DFT results

Calculations on WTaGeSi3 (010) in Amm2, orthorhombic (9.2-Å-thick slab) with DFT (PBEsol) yield a work function of 4.34 eV.